* hexagonal KGa3Al2SnP6 (space group #186): HSE06 hybrid DFT calculated smallest direct band-gap energy E_g,dir 1.30 eV, mass density 3.47 g/cc, formation energy with respect to competing phases 24 meV per atom
* (01-18) rhombohedral Sc2SiBSe surface (space group #160): DFT (PBEsol) surface energy σ 1.23 J/m2
* ScTi(BO3)2 (space group P2/c), (11-2) surface: r2SCAN meta-GGA VBM depth below vacuum 4.31 eV
* tetragonal Sn2GeO6 (space group #136): HSE06 hybrid DFT calculated E_g 2.94 eV